Crystal & Space group & Functional & Formation energy [eV per atom] \\
\hline
BeLiN$_{7}$Sc$_{2}$Ti$_{4}$ & R3m & r2SCAN & -1.7 \\
MoHS & Pm & r2SCAN & -0.2 \\
Cs-Mg-Bi compound Cs$_{4}$MgBi$_{2}$ & P2$_{1}$/c & r2SCAN & -0.5 \\
RbAlV$_{3}$O$_{8}$ (rubidium aluminum vanadium oxide) & Cm & r2SCAN+U & -2.6 \\
Mg2Mn3Mo5N10 & R3m & r2SCAN & -0.8 \\
Cs$_{4}$MgZn$_{5}$Te$_{8}$ (cesium magnesium zinc telluride) & C2 & r2SCAN & -0.9 \\
TlLaW$_{2}$O$_{8}$ (thallium lanthanum tungsten oxide) & C2/c & r2SCAN+rVV10 & -2.6 \\
Al5Nb3O12 & P63/mmc & r2SCAN+rVV10 & -3.1 \\
LiAg$_{3}$Ti$_{2}$Se$_{6}$ (lithium silver titanium selenide) & P31m & r2SCAN+rVV10 & -0.8 \\
Pr$_{2}$GaAl$_{2}$Ge (praseodymium gallium aluminum germanide) & Pmm2 & r2SCAN & -0.7 \\
Cs-Hf-Sn-Bi compound CsHf$_{3}$SnBi$_{4}$ & P6/mmm & r2SCAN & -0.3 \\
PtTe$_{3}$ (platinum telluride) & Ia-3d & r2SCAN+rVV10 & -0.3 \\